compound & symmetry & theory & color coordinate L* & a* & b* value & chroma C* \\
\hline
V₆MnSi & Pm-3 & r²SCAN & 83 & -1 & 5 & 5 \\
La₂AlSi₂ & Pbam & r²SCAN & 79 & 0.00 & 4 & 4 \\